HSE06 on r2SCAN geometries predicts that an O atom (bonded to 3 Ga and 1 Zn at 1.81 to 2.31 Å) in non-crystalline Ga-Zn oxide of metal composition Ga:Zn = 5:1 (undefected host, quenched structure no. 4) (remark: such values missed their lab check; a learned potential made the glass) has a NQCC C_Q for ¹⁷O of -3.74 MHz. DD-PBE0 + transition-state theory with r2SCAN prefactors predicts that interstitial hydrogen in amorphous indium gallium zinc oxide (In:Ga:Zn = 3:1:1) (mean of the values at the individual sites) (remark: a learned potential made the glass; not checked against measurements; in r2SCAN it would probably ionise first at some sites; leaves out hops that are too fast for the theory, which lowers the mean) has a log10 k_hop(250 °C) in s⁻¹, minimum-Ea H migration between metal cations, defect charge -1 of 5.6 and a log10 k_hop(400 °C) in s⁻¹, minimum-Ea H migration between metal cations, defect charge -1 of 7.3. r2SCAN gives a substitutional Ir impurity at the Si site in Pd2Si (P-62m, No. 189) (lowest of the nonequivalent sites, elemental-reference or zero-vacancy-energy bounds for the rich limits, equilibrium with other compounds disregarded) (remark: not checked against measurements) a heat of solution of bulk iridium at the Pd-rich limit of 0.86 eV and a heat of solution of bulk iridium at the Si-rich limit of 2.94 eV. ωB97M-V/SMD//B3LYP-D4 predicts that the aqueous cleavage of the Ge-N bond of GeF3-NH2 (a cluster model of the oxidised surface of a nitride of Ge) by HF (3 further explicit waters, etchant at 1 mol/L, associative path) (remark: this method missed its lab check; no saddle was found, so a constrained structure stands in for it) has a relative Gibbs free energy of TS1 (Ge-F bond forming and 2 H transfers, 25 °C, separated reactants set to zero) of 31.7 kJ mol⁻¹. DD-PBE0 on HSE06 geometries gives W on Ga's site in wurtzite GaN (P63mc) (charge +2, spin 1/2, about Cs symmetry, nucleus: Ga with 4 N at 1.92 to 2.01 Å, 3.23 Å from the atom with the most spin) (remark: the isotropic part lacks core polarization) an isotropic hf interaction constant a of ⁶⁹Ga of 139 MHz and a b(⁶⁹Ga) (axial hf term, A∥ = a + 2b) of 7.05 MHz. ωB97M-V//r2SCAN+rVV10 predicts that RuCp2 adsorbed on amorphous Ta2O5 with 4.7 OH per nm² (not dissociated, surface concentration 0.79E14 cm-2) (remark: not checked against measurements; one small patch, and a learned potential made the glass; the surface is metastable, as it has a lower form) has a binding energy to the surface (negative if bound) of -1.18 eV. r2SCAN+rVV10 predicts that the etch step *NbBr2 + *Br → NbBr3(g) (the Nb is an adatom, and takes Br from the terrace) on Nb(110) with a terrace Br density of 0.8 per nm² (1.23 nm² slab cell) has a Nb-Br separation at the saddle point (bond formed in the reaction) of 3.07 angstrom and a lower bound on the imaginary frequency of the transition state of 53 cm-1. r2SCAN predicts that Bi interstitial in a-W2C (inserted into the largest voids, then relaxed, average over sites) (remark: this method missed its lab check; a learned potential made the glass; other atoms move most in some hops; single hops understate the barrier to diffusion) has an energy barrier of the most facile single hop of 1.91 eV. r2SCAN ΔSCF on r2SCAN+rVV10 geometries predicts that an F atom (bonded to S; one of 5 alike) of intact adsorbed SF6 on bare (0001) face of beta-Si3N4 (adsorbed at an areal density of 0.67/nm²) (remark: its lab check passed, but had no case like this; the surface is metastable, as it has a lower form; at best metastable, as a reacted form is lower; less sure, as electrons probably drifted into a level that the hole pulls down) has a BE(F 1s) relative to E_vac of the surface prior to adsorption (single-line experimental calibration) of 694.19 eV. harmonic transition-state theory on RPBE//rev-vdW-DF2 predicts that the reaction cyclo[CH(SiH)CHCHCHCH]* → (Cp)* + SiH* on Si-terminated HfSi(210) (axes b < c < a) has a log10(k1/s⁻¹), forward step, T = 200 °C of 7.1, a log10(k1/s⁻¹), forward step, T = 300 °C of 8.2, a log10(k1/s⁻¹), forward step, T = 400 °C of 9.0 and a log10 of the reverse rate constant in s⁻¹ at 300 °C, per site at unit coverages of 5.2. r2SCAN gives Ge_Al at the Sb core of the 90° Shockley partial dislocation in AlSb (F-43m, No. 216) (Burgers vector 1/6⟨112⟩, line along ⟨110⟩, glide plane (111), core structure: glide set, with the double-period reconstruction, one defect per 17.5 Å of line) a nearest-neighbour distance of Ge in the bulk, charge state +1 of 2.68 angstrom and a Löwdin charge of Ge in the bulk, charge state +1 of -0.04 e. PW6B95-D3(BJ)//ωB97X-D3(BJ) predicts that the gas-phase oxidative addition Rh(acac)(cod) + CH4 → RhH(acac)(CH3)(cod) (acac: acetylacetonate, cod: 1,5-cyclooctadiene) (remark: the same calculation in ωB97M-V missed its lab check on activation energies) has an activation enthalpy at 298 K relative to the separated reactants on the singlet surface of 167.7 kJ mol⁻¹. optB86b-vdW gives an antiparallel bilayer of Bi2SeTe2 sliding from AbCaB CbAcB to AbCaB AcBaC stacking (stacking notation starts at the bottom, capitals mark anions) (remark: not checked against measurements) a fixed lattice constant (a = a_monolayer) of 4.285 angstrom, a shift in the vacuum electrostatic potential step, Δ(V_above − V_below) of -100.9 mV, a reversible 2D polarisation P⊥ (half the absolute change in perpendicular dipole moment per unit area) of 0.447 pC/m, a single-layer 2D elastic constant C11 of 60.7 N/m and a single-layer 2D elastic constant C12 of 15.3 N/m. r2SCAN+rVV10//rev-vdW-DF2 predicts that the reaction MoF6* + SiCl3* → MoF5* + SiCl3F* on the Si-terminated Mo5Si3(110) surface (remark: this method puts whole depositions too far uphill) has an energy change of the surface reaction, each species adsorbed on its own of -0.57 eV. HSE06 predicts that an O atom (bonded to 3 Al at 1.75 to 1.82 Å; 3.4 Å from the defect's centre; 2.1 Å into the amorphous Al2O3 from the interface) at interstitial H (charge +1; 0.3 Å into the amorphous Al2O3 from the interface) in a stack of Al2O3 on In0.5Ga0.5As(001) with As termination (remark: one small model of the interface; the alloy is an ordered stand-in; includes a wider rearrangement of the stack) has an oxygen partial atomic charge (IAO scheme, ground state) of -0.92 e. r2SCAN predicts that hydrogen interstitial (H_i) in amorphous In-Ge oxide with In:Ge = 5:1 (charge -1 (hydroxyl), O–In bond lengths 2.22, 2.24 and 2.43 Å, H to next O 1.68 Å) (remark: a learned potential made the glass; this method's wavenumbers just missed their lab check) has a harmonic ν(O-H) of 3090 cm-1, an O–H distance of 0.995 angstrom and a net charge on H by Bader partitioning of 0.61 e. PW6B95-D3(BJ)//ωB97X-D3(BJ) gives the gas-phase proton-transfer ligand exchange between NiCl2 and (CH3)3CNH2 forming Ni((CH3)3CNH)Cl + HCl (remark: the same calculation in ωB97M-V missed its lab check on transition metals' reaction enthalpies) a ΔH of reaction at 298 K of 57.5 kJ mol⁻¹. r2SCAN on r2SCAN+rVV10 geometries gives the 180° domain wall on (010) in polar orthorhombic (Pca21) Hf0.875Zr0.125O2 (with the tetragonal pattern reversed and the polar layers in register, which is locally Pbca, one random arrangement of 168 sites) (remark: not checked against measurements) a domain wall energy density of -28 mJ/m² and an average planar-wall motion barrier for one lattice step, O staying in its cation tetrahedron of 613 mJ/m². r2SCAN ΔSCF on HSE06 geometries gives an O atom (bonded to 1 C at 1.47 Å and 1 Si at 1.65 Å with an angle of 111°; 2.1 Å from the defect's centre; 0.5 Å into the amorphous SiO2 from the interface) at an O vacancy (charge +2; 0.6 Å into the amorphous SiO2 from the interface) in a stack of SiO2/4H-SiC(11-20) (remark: atoms' shifts narrowly missed their lab check; one small model of the interface) an oxygen 1s binding energy minus its average over the interior of the amorphous SiO2 lacking the defect of 1.10 eV. DD-r2SCAN predicts that Al on Ga's site next to interstitial F in InGaZnO4 (P2/m) (with its cations ordered, net spin 3 μB at charge +2 and 2 μB at charge +1) (remark: the same atoms are lower as another defect; from an extrapolated curve; such values missed their lab check) has an E_rel (q = +2, from the q = +1 geometry) of 1.14 eV and a Huang–Rhys factor on the q = +2 potential energy surface, starting from the q = +1 structure of 40. HISS gives a Si vacancy near the interface of a HfO2/SiO2 stack on Si(110) (2.7 Å into the Si from interface 4, the lower (110) face of Si against SiO2, at a site bonded to 4 Si) (remark: one site in one model; a nearby site is lower; a lower state of another sort isn't counted; the same calculation in HSE06 missed its lab check) a trap energy ET − EV for the 0/-1 transition, referenced to the Si valence band of 0.93 eV. r2SCAN+rVV10 gives initially bare tetragonal SrTiO3(001), SrO-ended, after replacing 5.0 O per nm² by 2 Br each (1.21 nm² cell) (remark: a rebuilt layer, which a real surface needn't reach) a HOMO level of the slab's upper half relative to vacuum of -5.92 eV and a LUMO level of the upper half of the slab relative to vacuum of -3.38 eV. DD-r2SCAN predicts that a substitutional B impurity at the Si site paired with a substitutional Mg impurity at the Si site in 4H-SiC (P6_3mc, No. 186) (Si(k) and Si(k) sites, total magnetization 3 μ_B (q = 0) and 2 μ_B (q = -1), metastable structure at q = -1) (remark: the spin is unsure) has an E(0/-1) - E_VBM of 0.81 eV and an E_CBM - E(0/-1) of 2.69 eV. r2SCAN gives an O atom (bonded to 2 In and 2 Zn; 3.02 Å from the defect) at an O vacancy (charge +2; the missing O was bonded to 2 In and 2 Zn; nearest metals In at 2.4 Å, In at 2.7 Å, Zn at 2.7 Å, Zn at 2.7 Å and Zn at 2.7 Å) in non-crystalline In-Zn oxide of metal composition In:Zn = 1:1 (remark: such values missed their lab check; a learned potential made the glass) a NQCC C_Q for ¹⁷O of -2.07 MHz and an electric field gradient asymmetry parameter of 0.68.